r2SCAN+D3(BJ) gives Zn₆AgCuMg in No. 8 (-0.75% biaxial strain in the (010) plane) an electronic density of states near the Fermi level (within about 0.2 eV) of 0.233 states/eV per atom.

WC gives PbGaZn₄Ag₂Ba₂ in No. 5 (-2.4% uniaxial strain along [010]) an electronic density of states near the Fermi level (within about 0.2 eV) of 0.446 states/eV per atom.

PBEsol gives Ru3Ni in Pmm2 (-0.75% biaxial strain in the (001) plane) an electronic density of states near the Fermi level (within about 0.2 eV) of 1.006 states/eV per atom, an average vF of 3.522 10⁵ m/s, an elastic strain energy of 2.978 meV atom⁻¹ and a mean in-plane stress σ∥ (positive = tensile) of -4.618 GPa.

rSCAN predicts that SnZrSe2Te2 in Cm has an electronic density of states near the Fermi level (within about 0.2 eV) of 0.242 states/eV per atom.

r2SCAN predicts that CuCaO₂ in No. 65 (at 16 GPa) has an electronic density of states near the Fermi level (within about 0.2 eV) of 0.258 states/eV per atom.

r2SCAN gives PtRh₂Mg₆ in No. 164 (+2% biaxial strain in the (0001) plane, other dimensions held) an electronic density of states near the Fermi level (within about 0.2 eV) of 0.279 states/eV per atom, an elastic strain energy of 8.794 meV atom⁻¹ and a mean in-plane stress σ∥ (positive = tensile) of 4.128 GPa.

HISS+SOC predicts that AgPt₅Si in No. 123 has an electronic density of states near the Fermi level (within about 0.2 eV) of 0.487 states/eV per atom.

When Pt3V (phase not stated) is measured, the ordered moment is 1 μB (for V, 1.7 K, atomically ordered). PBEsol+SOC predicts that Pt₃V in No. 194 has an electronic density of states near the Fermi level (within about 0.2 eV) of 1.149 states/eV per atom, a largest on-site spin moment of 0.216 μ_B and a largest absolute orbital contribution to an atom's magnetic moment of 0.010 μ_B.

r2SCAN gives Hf2Ir2Co2InGa in P-4m2 an electronic density of states near the Fermi level (within about 0.2 eV) of 0.289 states/eV per atom, a spin polarisation of the electronic states near the Fermi level of 81.88 % and a largest on-site spin moment of 1.326 μ_B.

PBEsol gives RhCaCl₆ in No. 148 an electronic density of states near the Fermi level (within about 0.2 eV) of 0.749 states/eV per atom.

PBEsol gives Y₃Si in No. 166 an electronic density of states near the Fermi level (within about 0.2 eV) of 1.454 states/eV per atom and an average vF of 2.510 10⁵ m/s.

optB88-vdW predicts that Hf4Co2Cu in R-3m (+2.4% uniaxial strain along [0001]) has an electronic density of states near the Fermi level (within about 0.2 eV) of 0.998 states/eV per atom.